DFT results

With GGA-PBEsol, we obtain for a single Ir vacancy at the (1/2)a⟨110⟩ dislocation of 60° character in iridium in #225 (Burgers vector 1/2⟨110⟩, line along ⟨110⟩, glide plane (111), one defect per 8.1 Å of line) a distance of the lowest-energy site from the dislocation core centre of 4.0 Å and a ΔV/V (Voronoi) of its most favorable site in the clean core of -2.1 %.

Calculations on interstitial tungsten atom at the 1/2⟨111⟩ screw dislocation in tungsten in #229 (Burgers vector 1/2⟨111⟩, line along ⟨111⟩, one defect per 8.2 Å of line) with GGA-PBEsol yield a distance of the lowest-energy site from the dislocation core centre of 1.4 Å and a ΔV/V (Voronoi) of its most favorable site in the clean core of 2.8 %.

Calculations on the Co vacancy at the pure-edge prismatic dislocation with an ⟨a⟩ Burgers vector in cobalt in #194 (Burgers vector 1/3⟨11-20⟩, line along [0001], glide plane (1-100), one defect per 8.2 Å of line) with RPBE yield a distance of the lowest-energy site from the dislocation core centre of 0.7 Å and a ΔV/V (Voronoi) of its most favorable site in the clean core of 2.1 %.

With GGA-PBEsol, we obtain for the Ta vacancy at the 1/2⟨111⟩ screw dislocation line in tantalum metal in #229 (Burgers vector 1/2⟨111⟩, line along ⟨111⟩, one defect per 8.5 Å of line) a distance of the lowest-energy site from the dislocation core centre of 2.9 Å and a ΔV/V (Voronoi) of its most favorable site in the clean core of 0.6 %.

Calculations on the Ga vacancy at the As-core 30° Shockley partial in gallium(III) arsenide in #216 (Burgers vector 1/6⟨112⟩, line along ⟨110⟩, glide plane (111), core structure: glide set, with its core atoms paired along the line, one defect per 16.0 Å of line) with r²SCAN yield a distance of the lowest-energy site from the dislocation core centre, charge state -2 of 2.3 Å and an excess Voronoi volume, in the undecorated dislocation core, of the lowest-energy site for defect charge -2 of 8.0 %.

Calculations on the Si vacancy at the 90° Shockley partial dislocation in silicon in #227 (Burgers vector 1/6⟨112⟩, line along ⟨110⟩, glide plane (111), core structure: glide set, with the double-period reconstruction, one defect per 15.4 Å of line) with r²SCAN yield a distance of the lowest-energy site from the dislocation core centre, charge state 0 of 0.8 Å and an excess Voronoi volume, in the undecorated dislocation core, of the lowest-energy site for defect charge 0 of 0.0 %.